First-principles data

Q: What does GGA-PBEsol give for tetragonal Ca₂La₂Ir (P4/mmm)?
A: The bulk resistivity × MFP, basal plane is 24.57 10⁻¹⁶ Ω m², the ν_VRH is 0.296, the aggregate compressional wave velocity V_P is 3.705 km/s, the transverse wave speed c_T in a polycrystalline solid is 1.993 km/s and the Debye temperature derived from elastic moduli is 201.5 K.

Q: What does r²SCAN give for tetragonal WCo (P4/mmm)?
A: The bulk resistivity × MFP, basal plane is 7.173 10⁻¹⁶ Ω m² and the ρ × λ parallel to the c axis is 9.441 10⁻¹⁶ Ω m².

Q: What does GGA-PBEsol give for tetragonal YHfNi (P4/nmm)?
A: The bulk resistivity × MFP, basal plane is 12.11 10⁻¹⁶ Ω m², the ρ × λ parallel to the c axis is 16.63 10⁻¹⁶ Ω m², the ν_VRH is 0.325, the aggregate compressional wave velocity V_P is 4.063 km/s, the transverse wave speed c_T in a polycrystalline solid is 2.069 km/s and the Debye temperature derived from elastic moduli is 250.6 K.

Q: What does r²SCAN give for tetragonal TiTaN (P4/mmm)?
A: The bulk resistivity × MFP, basal plane is 14.71 10⁻¹⁶ Ω m² and the ρ × λ parallel to the c axis is 15.44 10⁻¹⁶ Ω m².

Task: estimate the r²SCAN result for tetragonal Ba₂LaAu (P4/mmm).
Answer: bulk resistivity × MFP, basal plane 14.08 10⁻¹⁶ Ω m² and ρ × λ parallel to the c axis 17.73 10⁻¹⁶ Ω m²

Q: What does SG4 give for rhombohedral ScTiN₂ (R3̄m)?
A: The bulk resistivity × MFP, basal plane is 9.927 10⁻¹⁶ Ω m² and the ρ × λ parallel to the c axis is 9.296 10⁻¹⁶ Ω m².

Task: estimate the r²SCAN result for tetragonal Mo₂RhNi (P4/mmm).
Answer: bulk resistivity × MFP, basal plane 8.302 10⁻¹⁶ Ω m² and ρ × λ parallel to the c axis 10.07 10⁻¹⁶ Ω m²

Task: estimate the BEEF-vdW result for tetragonal ZrIr₂Pt (P4/mmm).
Answer: bulk resistivity × MFP, basal plane 10.01 10⁻¹⁶ Ω m² and ρ × λ parallel to the c axis 12.47 10⁻¹⁶ Ω m²

Q: What does r²SCAN give for rhombohedral MoAg₂ (R3̄m)?
A: The bulk resistivity × MFP, basal plane is 6.104 10⁻¹⁶ Ω m² and the ρ × λ parallel to the c axis is 10.09 10⁻¹⁶ Ω m².

Task: estimate the r²SCAN result for CaSc3 (P-6m2).
Answer: bulk resistivity × MFP, basal plane 22.17 10⁻¹⁶ Ω m² and ρ × λ parallel to the c axis 34.50 10⁻¹⁶ Ω m²

Q: What does r²SCAN give for trigonal BaSi₂?
A: The bulk resistivity × MFP, basal plane is 27.18 10⁻¹⁶ Ω m² and the ρ × λ parallel to the c axis is 36.53 10⁻¹⁶ Ω m².

Task: estimate the MS0 result for face-centered cubic Au (-0.75% axial strain in the [111] direction).
Answer: bulk resistivity × MFP, basal plane 8.211 10⁻¹⁶ Ω m², ρ × λ parallel to the c axis 8.313 10⁻¹⁶ Ω m², total energy per atom referenced to zero strain 0.317 meV atom⁻¹ and uniaxial stress σ (positive in tension) -0.725 GPa